First-principles data

HgMn4PaS8 [R3m]; r²SCAN; Hg 5d contribution to N(EF) in states per eV per Hg atom 0.027; Mn 3d contribution to N(EF) in states per eV per Mn atom 0.33; Pa 6d contribution to N(EF) in states per eV per Pa atom 0.13; Pa 5f contribution to N(EF) in states per eV per Pa atom 0.18; S 3p contribution to N(EF) in states per eV per S atom 0.30